According to r²SCAN, amorphous Fe45Co44B11 (remark: a learned potential made the glass) has a density ρ of 8.010 g/cm³, an average coordination number Z of 12.5, an avg. bond length of 2.494 angstrom and a ΔEf of 0.0374 eV atom⁻¹.
According to r2SCAN+rVV10, amorphous AsTe (atomic ratio As:Te = 45:55) (remark: a learned potential made the glass) has a density ρ of 5.372 g/cm³, a Young's modulus of elasticity of 19.3 GPa, an average coordination number Z of 2.50, an avg. bond length of 2.643 angstrom and a ΔEf of 0.118 eV atom⁻¹.
At the r2SCAN+rVV10 level, amorphous Hf82Sc18 oxynitride with 24% N (remark: a learned potential made the glass) shows a density ρ of 8.857 g/cm³, a Young's modulus of elasticity of 155 GPa, a cation coordination number (mean) of 6.00, an avg. bond length of 2.121 angstrom and a ΔEf of -3.22 eV atom⁻¹.
At the r2SCAN+rVV10 level, amorphous Si₂₁.₆P₆.₅Zr₄.₂O₆₇.₇ (remark: a learned potential made the glass) shows a density ρ of 2.654 g/cm³, a Young's modulus of elasticity of 68.5 GPa, a cation coordination number (mean) of 4.22, an avg. bond length of 1.682 angstrom and a ΔEf of -2.90 eV atom⁻¹.
According to r2SCAN+rVV10, amorphous SnSb₂Se₇ (remark: a learned potential made the glass) has a density ρ of 5.005 g/cm³, a Young's modulus of elasticity of 18.7 GPa, an avg. bond length of 2.596 angstrom and a ΔEf of -0.155 eV atom⁻¹.
According to r2SCAN+rVV10, amorphous Hf–Sc–Al–O–N (17.5 at.% Hf, 12.4 at.% Sc, 10 at.% Al, 43.3 at.% O and 16.8 at.% N) (remark: a learned potential made the glass) has a density ρ of 6.740 g/cm³, a Young's modulus of elasticity of 164 GPa, a cation coordination number (mean) of 5.58, an avg. bond length of 2.071 angstrom and a ΔEf of -3.05 eV atom⁻¹.
According to r2SCAN+rVV10, amorphous Si–Al–Sr–O–N (22.9 at.% Si, 13 at.% Al, 3.5 at.% Sr, 44.2 at.% O and 16.4 at.% N) (remark: a learned potential made the glass) has a density ρ of 2.976 g/cm³, a Young's modulus of elasticity of 120 GPa, a cation coordination number (mean) of 4.35, an avg. bond length of 1.867 angstrom and a ΔEf of -2.53 eV atom⁻¹.
At the r2SCAN+rVV10 level, amorphous In₁₄.₈Sn₁₄.₈Mg₉.₃O₆₁.₁ (remark: a learned potential made the glass) shows a density ρ of 6.134 g/cm³, a Young's modulus of elasticity of 121 GPa, a cation coordination number (mean) of 5.59, an avg. bond length of 2.102 angstrom and a ΔEf of -1.99 eV atom⁻¹.
At the r²SCAN level, FeTaB glass (atomic ratio Fe:Ta:B = 82:5:13) (remark: a learned potential made the glass) shows a density ρ of 8.216 g/cm³, an average coordination number Z of 12.4, an avg. bond length of 2.530 angstrom and a ΔEf of 0.0705 eV atom⁻¹.
At the r2SCAN+rVV10 level, amorphous Si–Al–O–N (28.7 at.% Si, 11.7 at.% Al, 29.2 at.% O and 30.4 at.% N) (remark: a learned potential made the glass) shows a density ρ of 2.820 g/cm³, a Young's modulus of elasticity of 164 GPa, a cation coordination number (mean) of 4.03, an avg. bond length of 1.736 angstrom and a ΔEf of -1.99 eV atom⁻¹.
According to r2SCAN+rVV10, amorphous Ta₁₉Ba₁₆.₈O₆₄.₂ (remark: a learned potential made the glass) has a density ρ of 6.632 g/cm³, a Young's modulus of elasticity of 51.0 GPa, a cation coordination number (mean) of 6.53, an avg. bond length of 2.425 angstrom and a ΔEf of -3.22 eV atom⁻¹.
According to r2SCAN+rVV10, amorphous Zr–Hf–Y–O–N (14.1 at.% Zr, 13.7 at.% Hf, 12.5 at.% Y, 30.5 at.% O and 29.3 at.% N) (remark: a learned potential made the glass) has a density ρ of 6.852 g/cm³, a Young's modulus of elasticity of 129 GPa, a cation coordination number (mean) of 5.76, an avg. bond length of 2.204 angstrom and a ΔEf of -2.70 eV atom⁻¹.
At the r2SCAN+rVV10 level, amorphous In₂₀.₇Zn₉.₈W₇.₂O₆₂.₃ (remark: a learned potential made the glass) shows a density ρ of 6.718 g/cm³, a Young's modulus of elasticity of 92.3 GPa, a cation coordination number (mean) of 5.28, an avg. bond length of 2.064 angstrom and a ΔEf of -1.87 eV atom⁻¹.
According to r2SCAN+rVV10, amorphous Si81Ca19 oxynitride with 16% N (remark: a learned potential made the glass) has a density ρ of 2.532 g/cm³, a Young's modulus of elasticity of 82.1 GPa, a cation coordination number (mean) of 4.32, an avg. bond length of 1.841 angstrom and a ΔEf of -2.70 eV atom⁻¹.
According to r2SCAN+rVV10, amorphous Hf₂₅.₁Y₆.₅Ti₂.₈O₆₅.₆ (remark: a learned potential made the glass) has a density ρ of 8.311 g/cm³, a Young's modulus of elasticity of 143 GPa, a cation coordination number (mean) of 6.41, an avg. bond length of 2.137 angstrom and a ΔEf of -3.73 eV atom⁻¹.
According to r2SCAN+rVV10, amorphous Si14S44Se42 (remark: a learned potential made the glass) has a density ρ of 2.904 g/cm³, a Young's modulus of elasticity of 10.6 GPa, an average coordination number Z of 2.28, an avg. bond length of 2.210 angstrom and a ΔEf of -0.181 eV atom⁻¹.